Simulation summary

Formula  Space group  Functional  Remark  Result
Ru4Pd2Ni2Si5Ge3  Cm  GAM  doubtful: it includes the strain energy of another functional's geometry  formation enthalpy -0.49 eV/atom
ordered Ga₀.₂₅Al₀.₇₅Sb  Cc  vdW-DF-cx  -  computed width of the largest electronic gap close to EF 1.107 eV; computed electronic gap between occupied and empty levels 1.107 eV
FeCoNi3  Cmcm  DFT-r2SCAN  -  computed band gap Eg 0.00 eV
Se3 Ta1 Tl1  Pnma  r2SCAN+D3(BJ)-ATM  -  computed smallest direct gap 0.453 eV